* YNiPt (space group Imma): DFT (r2SCAN) R at λ = 450 nm 56 %, R at λ = 550 nm 64 %, R at λ = 633 nm 61 %, R at λ = 650 nm 60 %
* SiP2S6 (space group R3): r²SCAN+rVV10 volume per atom 20.5 Å3/atom
* CdIn4As4S (space group R3m): r²SCAN+rVV10 average net Bader charge per Cd atom 0.82 e, average net Bader charge per In atom 0.87 e, average net Bader charge per As atom -0.83 e, average net Bader charge per S atom -0.95 e
* CsHfSe2F (space group P2_1/m): r²SCAN+rVV10 effective mass of electrons 0.73 m0
* SrMnHfN3 (space group P21/m): DFT (r2SCAN) absolute value of the spin moment μS at the Mn site (SOC included) 2.54 μB
* ScOF (space group P41212): DFT (r2SCAN) formation energy per atom -3.98 eV/atom
* Y2CoAl (space group P4/mmm): DFT (r2SCAN) minimum Y–Co interatomic distance 2.96 Å, minimum Y–Al interatomic distance 3.13 Å
* K4Pu3HfS8 (space group R-3m): r²SCAN+rVV10 D(EF) with spin-orbit interaction 0.78 per eV per atom
* Cu3Si (space group Pmmn): DFT (r2SCAN) n(Cu 3d) per atom summed over filled states 9.7, EF-referenced center of mass of the occupied Cu 3d partial DOS -3.71 eV, n(Si 3p) per atom summed over filled states 3.5, EF-referenced center of mass of the occupied Si 3p partial DOS -4.56 eV
* CaRuGe2 (space group P2_1/m): DFT (r2SCAN) elastic stiffness constant C46 -6.2 GPa
* AuCu3-type YPd3: DFT (r2SCAN) average net Bader charge per Y atom 1.74 e, average net Bader charge per Pd atom -0.58 e
* TlPb2MnCl8 (space group P2/m): r²SCAN+U+rVV10 n(Tl 6s) per atom summed over filled states 1.5, band center ε_6s − E_VBM of occupied Tl states -4.47 eV, n(Tl 6p) per atom summed over filled states 1.1, n(Pb 6s) per atom summed over filled states 2.0, band center ε_6s − E_VBM of occupied Pb states -6.82 eV, n(Pb 6p) per atom summed over filled states 1.2